F-43m AlAs(110) on C2/c BiO2(100) was studied in r2SCAN+rVV10, where its work of separation equals 1.79 J m-2, its minimum atom–atom distance between film and substrate equals 1.68 Å and its interface dipole Δ equals 0.10 eV.